Simulation summary

compound; system; method; remark; segregation energy of Ce from the film's middle, negative if favorable [eV per Ce]
freestanding (100)-oriented Hf0.5Zr0.5O2 thin film 6 cation layers thick, cut from the ferroelectric orthorhombic Pca2_1 phase; polar axis c, Hf and Zr in alternate planes, 1×2 cell, bare, doped with 1 Ce for Hf per 51 Å² cell, dopants in the second cation layer at the face with the lower vacuum level before doping; one-shot HSE06 on r²SCAN+rVV10 orbitals and geometries; the same calculation in r2SCAN+rVV10 missed its lab check; -0.054
freestanding (100)-oriented ZrO2 thin film 6 cation layers thick, cut from the ferroelectric orthorhombic Pca2_1 phase; polarization ∥ c, clean 1 × 2 supercell (51 Å²), 1 Ce in place of Zr, outermost cation layer; one-shot HSE06 on r²SCAN+rVV10 orbitals and geometries; "the same calculation in r2SCAN+rVV10 missed its lab check; the doped film is only metastable with the dopants in the middle"; -0.783